Computed values

* tetragonal Al2 Ga1 N4 Y1 (space group P-42m), uniaxial strain ∥ [001]: +1%, transverse dimensions constant: DFT-PBEsol hole conductivity effective mass (directional harmonic mean) 1.553 mₑ, E_strained − E_unstrained 0.786 meV/atom, uniaxial stress (+ tensile, − compressive) 2.209 GPa
* rhombohedral Mn3 O7 Zn1 (space group R-3), (0001) plane strained biaxially by +2%: DFT-PBEsol (remark: doubtful) hole conductivity effective mass (directional harmonic mean) 4.708 mₑ
* orthorhombic K1 La1 O6 Zr2 (space group Amm2): vdW-DF-cx hole conductivity effective mass (directional harmonic mean) 1.367 mₑ
* trigonal Bi1 Cl9 K3 Sb1 (space group P3m1): RPBE hole conductivity effective mass (directional harmonic mean) 0.956 mₑ
* orthorhombic Bi1 O4 Se2 Y3 (space group Amm2): revPBE hole conductivity effective mass (directional harmonic mean) 0.627 mₑ
* monoclinic O8 Si1 Sn3 (space group P2/m), at 10 gigapascals: DFT-PBEsol hole conductivity effective mass (directional harmonic mean) 1.495 mₑ
* monoclinic O6 Si2 Zr1 (space group C2), +2% strain applied along the [100] axis: DFT-PBE hole conductivity effective mass (directional harmonic mean) 2.914 mₑ, E_strained − E_unstrained 1.388 meV/atom, uniaxial stress (+ tensile, − compressive) 1.507 GPa
* SiO2 (space group P6222), -0.75% uniaxial strain along [1-100]: DFT-r2SCAN (remark: doubtful) hole conductivity effective mass (directional harmonic mean) 2.710 mₑ